Simulation summary

According to DD-PBE0, O_i in amorphous InGaZnO4 generated with a cooling rate of 270 K/ps (at a site where it rests at charge 0 as a peroxide ion, with O bonded to Zn at 1.91 Å, Ga at 2.05 Å, and O bonded to Ga at 1.98 Å, Zn at 1.99 Å) (remark: a learned potential made the glass; not checked against measurements, and a related check on crystals missed; one site in one model) has a (0/−2) transition level below the conduction band of 1.53 eV and a (0/−2) transition level above the valence band of 1.90 eV.
According to DD-PBE0, O interstitial in amorphous In-Zn-O (In:Zn = 1:3) (at a site where it rests at charge 0 as a peroxide ion, with O bonded to Zn at 2.06 Å, Zn at 2.06 Å, In at 2.40 Å, and O bonded to Zn at 1.96 Å, Zn at 2.16 Å, Zn at 2.24 Å) (remark: a learned potential made the glass; not checked against measurements, and a related check on crystals missed; a single hole may be bound too weakly; one site in one model; includes a lasting rearrangement of the glass; a lower form of another sort isn't counted) has a (−1/−2) double acceptor level below the conduction band of 1.99 eV and a (−1/−2) double acceptor level above the valence band of 0.86 eV.